With r²SCAN, we obtain for an extra Sn atom in amorphous Ta3N5 (charge +4, mean over cells) (remark: a learned potential made the glass) a Bader charge of Sn at the highest-energy point of the migration path of 2.08 e, a M_tot (migration transition state) of 0.0 Bohr magnetons, a d_NN(Sn) at the migration transition state of 1.97 Å and a host strain energy at the saddle point of the hop of 6.61 eV. With r²SCAN, we obtain for Sn on Hf's site in HfC (Fm-3m) a net Bader charge of tin of 1.71 e, a magnetic moment on the Sn atom of 0 Bohr magnetons, a relaxation volume of 2.0 Å^3 and a shortest tin-carbon distance of 2.36 Å. Calculations on a substitutional tin impurity at the hafnium site next to a substitutional sulfur impurity at the oxygen site in m-HfO2 (charge -2, on the O site with 3 Hf at 2.04 to 2.14 Å, atom: Sn with 6 O at 2.15 to 2.69 Å and 1 S at 2.65 Å, part of the defect) with r²SCAN yield a ground-state partial charge on tin from Bader analysis of 1.49 e. Calculations on a Sn atom (bonded to 4 Cl, and to O of the surface) of intact adsorbed SnCl4 on trimethylsilylated α-cristobalite SiO2(101) (2.4 OSiMe3/nm², 2.4 OH/nm²) (coverage 0.61 per nm²) with r2SCAN on r2SCAN+rVV10 geometries (remark: one of several forms of this termination) yield a Bader effective charge of tin in the ground state of 2.09 e.